Compound	Symmetry	System	Functional	Remark	Surface energy per unit area [J/m^2]	experiment
Zn5SeTe4	No. 119	(1 0 0) facet, slab thickness = 8.5 Å	PET-MAD-S 1.6 (machine-learned potential)	-	0.35	-
CoAg3Cu2	C2/m	(100) surface, 4.1 Å film	MACE-MPA-0 (machine-learned potential)	-	1.03	-
Pd5Au	Cmmm	(010) surface, 11.7 Å film	DFT (PBEsol)	-	1.95	-
LiTl2GaF6	P-3m1	(11-20) surface, 8.8 Å film	DFT (PBEsol)	-	0.09	-
LaYP2	No. 166	(11-20) facet, slab thickness = 10.2 Å	MS-PBEl	doubtful: it includes the strain energy of another functional's geometry	1.32	-
Ni8In	No. 139	(1 1 0) facet, slab thickness = 10.7 Å	DFT (PBEsol)	-	2.76	-
Mg2Zn3S4Se	No. 119	(1 0 0) facet, slab thickness = 3.9 Å	PBEsol+D3(BJ)	doubtful: it includes the strain energy of another functional's geometry	0.74	-
Sc2MoGa5	No. 107	(1 0 0) facet, slab thickness = 15.3 Å	DFT (r2SCAN)	-	1.33	-
hcp Al	P63/mmc	(10-11) surface, 10.9 Å film	DFT (PBEsol)	-	1.02	Al (Fm-3m): mean surface energy = 1.14 J/m² (in ultra high vacuum or helium)
MgCu5	No. 12	(1 0 0) facet, slab thickness = 11.6 Å	SG4	doubtful: it includes the strain energy of another functional's geometry	1.87	-
CaVGe3	No. 194	(11-20) facet, slab thickness = 12.3 Å	hybrid DFT (HSE06)	doubtful: it includes the strain energy of another functional's geometry	1.35	-
LaPdGa2Si	No. 44	(1 0 0) facet, slab thickness = 12.5 Å	DFT (PBEsol)	-	1.29	-
Cd2ZnSeTe2	No. 36	(1 0 0) facet, slab thickness = 6.6 Å	hybrid DFT (HSE06)	-	0.26	-
La2RhSn4	No. 38	(1 1 0) facet, slab thickness = 6.5 Å	HSE12s	doubtful: it includes the strain energy of another functional's geometry	0.83	-
Ta4Rh5	No. 139	(1 0 0) facet, slab thickness = 8.4 Å	r2SCAN+SOC	doubtful: it includes the strain energy of another functional's geometry	2.78	-
ZrMoGe	Pnma	(001) surface, 12.4 Å film	DFT (r2SCAN)	-	2.29	-
CaInF6	Fm-3m	(001) surface, 8.6 Å film	vdW-DF3-opt1	doubtful: it includes the strain energy of another functional's geometry	0.32	-
LiNbOsSn	No. 216	(1 1 0) facet, slab thickness = 13.4 Å	DFT (r2SCAN)	-	2.07	-
Mg5Zn	No. 123	(1 1 0) facet, slab thickness = 11.2 Å	PET-OMat-S (machine-learned potential)	-	0.62	-
Mg5Rh4In	No. 123	(1 1 0) facet, slab thickness = 8.8 Å	DFT (r2SCAN)	-	1.45	-
CaTi2Ir2	I4/mmm	(100) surface, 6.3 Å film	DFT (PBEsol)	-	1.81	-
Pd5Sn	No. 155	(10-10) facet, slab thickness = 5.5 Å	HSE12s	doubtful: it includes the strain energy of another functional's geometry	1.46	-
Y6NiBr10	P-1	(010) surface, 8.1 Å film	MS-B86bl	doubtful: it includes the strain energy of another functional's geometry	0.03	-
LaPdSi	No. 109	(1 0 0) facet, slab thickness = 8.5 Å	vdW-DF2	doubtful: it includes the strain energy of another functional's geometry	1.20	-
WRu3	I4/mmm	(100) surface, 5.7 Å film	DFT (PBEsol)	-	3.58	-
β-WB	No. 63	(1 0 0) facet, slab thickness = 6.3 Å	r2SCAN+rVV10	-	4.20	-
Co2Pd2Ni	R3m	(11-20) surface, 7.8 Å film	PET-OMat-S (machine-learned potential)	-	1.71	-
Ca4Ag2InGa	No. 166	(11-20) facet, slab thickness = 13.0 Å	r2SCAN+SOC	doubtful: it includes the strain energy of another functional's geometry	0.70	-
LaNb2O6	C2/m	(110) surface, 11.0 Å film	DFT (r2SCAN)	-	0.75	-
Mg2GeSiN4	Pmn21	(010) surface, 11.4 Å film	PET-OMAD-S (machine-learned potential)	-	1.41	-
Ta4CoP	P4/mcc	(101) surface, 3.8 Å film	DFT (PBEsol)	-	2.68	-
MgCu2	No. 194	(10-10) facet, slab thickness = 12.8 Å	DFT (PBEsol)	-	1.34	-